Task: estimate the HSE06 on r2SCAN+rVV10 geometries result for a vacancy of N at the 180° domain wall on (21-30) in wurtzite AlN (an IDB* with a kink every 2½ cells, whose step moves those kinks, charge +1, one defect per 82 Å² of wall) (remark: not checked against measurements; uncorrected for its images' field, which can attract the wall).
Answer: barrier for the wall to step through the defect (easier direction) 0.616 eV, barrier for the wall to step through the defect (harder direction) 0.618 eV, highest overall climb for the wall to pass the defect (easier direction) 1.228 eV and highest overall climb for the wall to pass the defect (harder direction) 1.268 eV

Q: What does r2SCAN on r2SCAN+rVV10 geometries give for a positively charged hydrogen interstitial bound to N at the 180° domain wall on the (10$\bar{1}$0) plane of wurtzite AlN (IDB* (zigzag) domain wall, total defect charge q = +1, one per 185 Å² of wall area, no bowing or kinks during wall motion) (remark: not checked against measurements; the path didn't fully converge; uncorrected for its images' field, which can attract the wall)?
A: The barrier for the wall to step through the defect (easier direction) is 5.042 eV, the barrier for the wall to step through the defect (harder direction) is 5.788 eV, the highest overall climb for the wall to pass the defect (easier direction) is 6.549 eV and the highest overall climb for the wall to pass the defect (harder direction) is 6.656 eV.

Task: estimate the LDA on r2SCAN+rVV10 geometries result for Sc in place of Al at the 180° domain wall on (10-10) in wurtzite AlN (the zigzag inversion boundary IDB*, at +4% biaxial strain across the polar axis, charge 0, one defect per 94 Å² of wall, wall moving held flat) (remark: not checked against measurements).
Answer: barrier for the wall to step through the defect (easier direction) 1.664 eV, barrier for the wall to step through the defect (harder direction) 1.841 eV, highest overall climb for the wall to pass the defect (easier direction) 1.987 eV, highest overall climb for the wall to pass the defect (harder direction) 1.993 eV and barrier for the same area of wall without the defect 1.817 eV

Task: estimate the PBEsol on r2SCAN+rVV10 geometries result for Al dopant on the Zn sublattice at the (21$\bar{3}$0)-plane 180° domain wall in wurtzite ZnO (kinked IDB*, kink spacing 2½ cells, migrating by kink motion, charge state +1, one defect per 89 Å² of wall) (remark: not checked against measurements; uncorrected for its images' field, which can attract the wall).
Answer: barrier for the wall to step through the defect (easier direction) 0.574 eV, barrier for the wall to step through the defect (harder direction) 0.576 eV, highest overall climb for the wall to pass the defect (easier direction) 0.592 eV and highest overall climb for the wall to pass the defect (harder direction) 0.647 eV

Task: estimate the r2SCAN on r2SCAN+rVV10 geometries result for Mn in place of Ti paired with a vacancy of O at the 180° domain wall on (100) in tetragonal PbTiO3 (with a and b clamped to SrTiO3, charge 0, defect at (0.5, 0.5, 0.5) and (0.5, 0, 0.5) of the non-polar parent's cell, one defect per 65 Å² of wall, wall moving held flat) (remark: not checked against measurements).
Answer: barrier for the wall to step through the defect (easier direction) 0.113 eV, barrier for the wall to step through the defect (harder direction) 0.113 eV, highest overall climb for the wall to pass the defect (easier direction) 0.799 eV, highest overall climb for the wall to pass the defect (harder direction) 0.800 eV and barrier for the same area of wall without the defect 0.330 eV

Q: What does LDA on r2SCAN+rVV10 geometries give for a vacancy of O at the 180° domain wall on (010) in polar orthorhombic (Pca21) Hf0.5Zr0.5O2 (with the tetragonal pattern reversed and the polar layers in register, which is locally Pbca, cations ordered in planes that alternate along c, charge +2, defect at (0.25, 0.75, 0.25) of the non-polar parent's cell, 3-fold O site, one defect per 53 Å² of wall, wall moving with oxygen crossing the cation plane) (remark: not checked against measurements; uncorrected for its images' field, which can attract the wall)?
A: The barrier for the wall to step through the defect (easier direction) is 0.972 eV, the barrier for the wall to step through the defect (harder direction) is 1.102 eV, the highest overall climb for the wall to pass the defect (easier direction) is 1.141 eV and the highest overall climb for the wall to pass the defect (harder direction) is 1.142 eV.

Task: estimate the r2SCAN+rVV10 result for Mg in place of Al at the 180° domain wall on (21-30) in wurtzite AlN (an IDB* with a kink every 2½ cells, whose step moves those kinks, at +2% biaxial strain across the polar axis, charge -1, one defect per 82 Å² of wall) (remark: not checked against measurements; uncorrected for its images' field, which can attract the wall).
Answer: barrier for the wall to step through the defect (easier direction) 0.710 eV, barrier for the wall to step through the defect (harder direction) 0.716 eV, highest overall climb for the wall to pass the defect (easier direction) 0.935 eV and highest overall climb for the wall to pass the defect (harder direction) 1.006 eV

Q: What does PBEsol on r2SCAN+rVV10 geometries give for Ta dopant on the Al sublattice at the (10$\bar{1}$0)-plane 180° domain wall in wurtzite AlN (IDB* (zigzag) domain wall, total defect charge q = +2, one per 93 Å² of wall area, no bowing or kinks during wall motion) (remark: not checked against measurements; uncorrected for its images' field, which can attract the wall)?
A: The barrier for the wall to step through the defect (easier direction) is 2.396 eV, the barrier for the wall to step through the defect (harder direction) is 2.567 eV, the highest overall climb for the wall to pass the defect (easier direction) is 2.985 eV and the highest overall climb for the wall to pass the defect (harder direction) is 3.075 eV.

Task: estimate the r2SCAN+rVV10 result for Fe on the Ti site at the 180° ferroelectric domain wall on the (100) plane in tetragonal PbTiO$_3$ (SrTiO$_3$-clamped a and b axes, net charge -1 on the defect, crystal coordinates (0.5, 0.5, 0.5) in the non-polar parent cell, defect density on the wall 1 per 65 Å², wall moving as a whole flat front) (remark: not checked against measurements; uncorrected for its images' field, which can attract the wall).
Answer: barrier for the wall to step through the defect (easier direction) 0.215 eV, barrier for the wall to step through the defect (harder direction) 0.217 eV, highest overall climb for the wall to pass the defect (easier direction) 0.378 eV and highest overall climb for the wall to pass the defect (harder direction) 0.379 eV

Q: What does HSE06 on r2SCAN+rVV10 geometries give for a vacancy of oxygen at the 180-degree domain wall on (010) in polar orthorhombic (Pca21) HfO$_2$ (with the tetragonal pattern reversed and the polar layers in register, which is locally Pbca, at +1% biaxial strain across the polar axis, charge 0, defect at (0.25, 0.25, 0.25) of the non-polar parent's cell, 4-fold O site, one defect per 53 Å² of wall, wall moving with oxygen crossing the cation plane) (remark: not checked against measurements)?
A: The barrier for the wall to step through the defect (easier direction) is 1.008 eV, the barrier for the wall to step through the defect (harder direction) is 1.011 eV, the highest overall climb for the wall to pass the defect (easier direction) is 1.008 eV, the highest overall climb for the wall to pass the defect (harder direction) is 1.012 eV and the barrier for the same area of wall without the defect is 0.973 eV.

Q: What does LDA on r2SCAN+rVV10 geometries give for a vacancy of O at the 180° domain wall on (010) in polar orthorhombic (Pca21) ZrO2 (with the tetragonal pattern kept and the polar layers in register, charge 0, defect at (0.25, 0.75, 0.25) of the non-polar parent's cell, 3-fold O site, one defect per 54 Å² of wall, wall moving with oxygen staying in its cation tetrahedron) (remark: not checked against measurements)?
A: The barrier for the wall to step through the defect (easier direction) is 0.031 eV, the barrier for the wall to step through the defect (harder direction) is 0.084 eV, the highest overall climb for the wall to pass the defect (easier direction) is 0.259 eV, the highest overall climb for the wall to pass the defect (harder direction) is 0.262 eV and the barrier for the same area of wall without the defect is 0.174 eV.

Task: estimate the PBEsol on r2SCAN+rVV10 geometries result for a protonic defect bonded to O at the (100) 180° domain wall of ferroelectric orthorhombic Hf$_{0.5}$Zr$_{0.5}$O$_2$ (space group Pca2₁) (no sign change of the tetragonal order parameter at the wall, polar sheets in register, layer-by-layer cation order along c, charge +1 defect at (x, y, z) = (0.25, 0.25, 0.25) of the nonpolar parent cell, 4-fold O site, one every 51 Å² of wall, O remains in its metal tetrahedron during wall migration) (remark: not checked against measurements; the proton changes its anion as the wall passes; the fixed cell favours places midway through a step; depends on the cell's width; a lower path may be missing; a well on the path isn't counted; uncorrected for its images' field, which can attract the wall; the defect changes its form as the wall passes).
Answer: barrier for the wall to step through the defect (easier direction) 0.293 eV and barrier for the wall to step through the defect (harder direction) 0.345 eV

Q: What does LDA on r2SCAN+rVV10 geometries give for fluorine substituted for oxygen at the 180° domain wall on the (11$\bar{2}$0) plane of LiNbO$_3$ (space group R3c) (for the Y wall, with a charge-+1 defect at (0.25, 0.625, 0.875) in rhombohedral coordinates of the non-polar parent and a wall defect density of 1 per 82 Å²) (remark: not checked against measurements; uncorrected for its images' field, which can attract the wall)?
A: The barrier for the wall to step through the defect (easier direction) is 0.091 eV, the barrier for the wall to step through the defect (harder direction) is 0.218 eV, the highest overall climb for the wall to pass the defect (easier direction) is 0.220 eV and the highest overall climb for the wall to pass the defect (harder direction) is 0.236 eV.

Task: estimate the PBEsol on r2SCAN+rVV10 geometries result for B dopant on the Hf site at the 180° (010) domain wall in orthorhombic Pca2_1 Hf$_{0.5}$Zr$_{0.5}$O$_2$ (cations ordered in alternating (001) layers, Pbca-type wall reversing the tetragonal pattern but keeping polar-layer registry, q = -1 defect on the (0, 0, 0) site of the paraelectric parent cell, one per 53 Å² of wall, switching path with O going through the cation plane) (remark: not checked against measurements; an upper bound; uncorrected for its images' field, which can attract the wall).
Answer: barrier for the wall to step through the defect (easier direction) 1.928 eV, barrier for the wall to step through the defect (harder direction) 1.952 eV, highest overall climb for the wall to pass the defect (easier direction) 1.973 eV and highest overall climb for the wall to pass the defect (harder direction) 1.975 eV

Task: estimate the r2SCAN on r2SCAN+rVV10 geometries result for W on the Ti site at the 180° ferroelectric domain wall on the (100) plane in tetragonal PbTiO$_3$ (SrTiO$_3$-clamped a and b axes, net charge +2 on the defect, crystal coordinates (0.5, 0.5, 0.5) in the non-polar parent cell, defect density on the wall 1 per 65 Å², wall moving as a whole flat front) (remark: not checked against measurements; uncorrected for its images' field, which can attract the wall).
Answer: barrier for the wall to step through the defect (easier direction) 0.401 eV, barrier for the wall to step through the defect (harder direction) 0.402 eV, highest overall climb for the wall to pass the defect (easier direction) 0.403 eV and highest overall climb for the wall to pass the defect (harder direction) 0.404 eV

Task: estimate the LDA on r2SCAN+rVV10 geometries result for niobium substituted for lithium at the 180° domain wall on the (11$\bar{2}$0) plane of LiNbO$_3$ (space group R3c) (for the Y wall, with a charge-+4 defect at (0.25, 0.25, 0.25) in rhombohedral coordinates of the non-polar parent and a wall defect density of 1 per 82 Å²) (remark: not checked against measurements; uncorrected for its images' field, which can attract the wall).
Answer: barrier for the wall to step through the defect (easier direction) 1.064 eV, barrier for the wall to step through the defect (harder direction) 1.080 eV, highest overall climb for the wall to pass the defect (easier direction) 1.104 eV and highest overall climb for the wall to pass the defect (harder direction) 1.171 eV

Task: estimate the LDA on r2SCAN+rVV10 geometries result for Al substituting for Hf paired with an O vacancy at the 180° domain wall on (010) in polar orthorhombic (Pca2₁) HfO$_2$ (for a complex in the +1 charge state at (0, 0, 0) and (-0.25, -0.25, -0.25) of the nonpolar parent cell, one per 53 Å² of wall, 3-fold oxygen site, tetragonal distortion inverted, polar layers in registry, Pbca-like wall advancing as O moves through the cation plane) (remark: not checked against measurements; the defect partly reverses its neighbours; the defect changes its form as the wall passes; a layer can be half reversed, so the wall's places are only nominal; uncorrected for its images' field, which can attract the wall).
Answer: barrier for the wall to step through the defect (easier direction) 0.795 eV, barrier for the wall to step through the defect (harder direction) 0.898 eV, highest overall climb for the wall to pass the defect (easier direction) 1.098 eV and highest overall climb for the wall to pass the defect (harder direction) 1.258 eV

Task: estimate the r2SCAN+rVV10 result for B in place of Al at the 180° domain wall on (11-20) in wurtzite AlN (the armchair inversion boundary, charge 0, one defect per 107 Å² of wall, wall moving held flat) (remark: not checked against measurements).
Answer: barrier for the wall to step through the defect (easier direction) 2.007 eV, barrier for the wall to step through the defect (harder direction) 2.007 eV, highest overall climb for the wall to pass the defect (easier direction) 2.254 eV, highest overall climb for the wall to pass the defect (harder direction) 2.254 eV and barrier for the same area of wall without the defect 2.042 eV

Q: What does r2SCAN on r2SCAN+rVV10 geometries give for N dopant on the O site at the 180° (010) domain wall in orthorhombic Pca2_1 HfO$_2$ (same tetragonal distortion in both domains, no polar-layer offset, q = -1, defect at nonpolar parent coordinates (0.25, 0.25, 0.25), 4-coordinate O site, 53 Å² of DW per defect, DW motion without O leaving its cation tetrahedron) (remark: not checked against measurements; uncorrected for its images' field, which can attract the wall)?
A: The barrier for the wall to step through the defect (easier direction) is 0.231 eV, the barrier for the wall to step through the defect (harder direction) is 0.451 eV, the highest overall climb for the wall to pass the defect (easier direction) is 0.463 eV and the highest overall climb for the wall to pass the defect (harder direction) is 0.468 eV.

Q: What does HSE06 on r2SCAN+rVV10 geometries give for S in place of N at the 180° domain wall on (11-20) in wurtzite AlN (the armchair inversion boundary, charge +1, one defect per 107 Å² of wall, wall moving held flat) (remark: not checked against measurements; uncorrected for its images' field, which can attract the wall)?
A: The barrier for the wall to step through the defect (easier direction) is 2.000 eV, the barrier for the wall to step through the defect (harder direction) is 2.000 eV, the highest overall climb for the wall to pass the defect (easier direction) is 2.313 eV and the highest overall climb for the wall to pass the defect (harder direction) is 2.313 eV.

Task: estimate the PBEsol on r2SCAN+rVV10 geometries result for Mg in place of Ti paired with a vacancy of O at the 180° domain wall on (100) in tetragonal PbTiO3 (with a and b clamped to SrTiO3, charge 0, defect at (0.5, 0.5, 0.5) and (0.5, 0.5, 0) of the non-polar parent's cell, one defect per 65 Å² of wall, wall moving held flat) (remark: not checked against measurements; the defect partly reverses its neighbours).
Answer: barrier for the wall to step through the defect (easier direction) 0.173 eV, barrier for the wall to step through the defect (harder direction) 0.184 eV, highest overall climb for the wall to pass the defect (easier direction) 0.421 eV and highest overall climb for the wall to pass the defect (harder direction) 0.589 eV

Task: estimate the PBEsol on r2SCAN+rVV10 geometries result for Ta in place of Hf paired with N in place of O at the 180° domain wall on (010) in polar orthorhombic (Pca21) Hf0.5Zr0.5O2 (sign change of the tetragonal order parameter at a locally Pbca wall, polar sheets in register, layer-by-layer cation order along c, charge 0 defect at (x, y, z) = (0, 0, 0) and (0.25, -0.25, 0.25) of the nonpolar parent cell, 3-fold O site, one such defect every 53 Å² of wall, O crosses the metal plane during wall migration) (remark: not checked against measurements).
Answer: barrier for the wall to step through the defect (easier direction) 0.753 eV, barrier for the wall to step through the defect (harder direction) 0.854 eV, highest overall climb for the wall to pass the defect (easier direction) 0.809 eV, highest overall climb for the wall to pass the defect (harder direction) 0.854 eV and barrier for the same area of wall without the defect 0.729 eV

Q: What does PBEsol on r2SCAN+rVV10 geometries give for Si in place of Al paired with C in place of N at the 180° domain wall on (21-30) in wurtzite AlN (an IDB* with a kink every 2½ cells, whose step moves those kinks, charge 0, defect at (0.333, 0.667, 0) and (0.333, 0.667, -0.5) of the non-polar parent's cell, one defect per 82 Å² of wall) (remark: not checked against measurements)?
A: The barrier for the wall to step through the defect (easier direction) is 0.436 eV, the barrier for the wall to step through the defect (harder direction) is 1.105 eV, the highest overall climb for the wall to pass the defect (easier direction) is 1.109 eV, the highest overall climb for the wall to pass the defect (harder direction) is 1.877 eV and the barrier for the same area of wall without the defect is 0.940 eV.

Task: estimate the LDA on r2SCAN+rVV10 geometries result for paired Sc_Ga and V_N at the 180° DW on (21$\bar{3}$0) in wz-GaN (stepped IDB* (a kink each 2½ cells), propagating through movement of those kinks, net defect charge +1, defect coordinates (0.333, 0.667, 0) and (0.333, 0.667, -0.5) referred to the cell of the nonpolar parent phase, one defect in each 87 Å² of wall) (remark: not checked against measurements; uncorrected for its images' field, which can attract the wall).
Answer: barrier for the wall to step through the defect (easier direction) 0.541 eV, barrier for the wall to step through the defect (harder direction) 0.551 eV, highest overall climb for the wall to pass the defect (easier direction) 1.578 eV and highest overall climb for the wall to pass the defect (harder direction) 1.634 eV